Computed values

Compound, System, Method, Remark, Initial-state chemical shift of the O 1s binding energy from its mean in the defect-free film [eV], Initial-state chemical shift of the O 1s XPS binding energy from the same atom's defect-free value [eV]
amorphous InGaZnO4, "O atom (neighbours Ga at 1.86 Å (which has 5 O), Ga at 2.01 Å (5 O), In at 2.11 Å (5 O); H at 2.21 Å; 2.21 Å from the defect) at an O vacancy holding one H (charge -1; as H on metal; the missing O was bonded to 1 In, 1 Ga and 1 Zn; nearest metals In at 1.5 Å, Ga at 1.6 Å, Ga at 2.6 Å, Ga at 3.5 Å and Ga at 3.6 Å)", r2SCAN, "not checked against measurements; a learned potential made the glass; the structure isn't a minimum in HSE06; metals trap two of the electrons, and in HSE06 such forms are almost never as stable as charge +1; without the cell's charged background, about 0.2 eV higher per unit of positive charge; with the core hole its sign may differ", -0.88, -0.88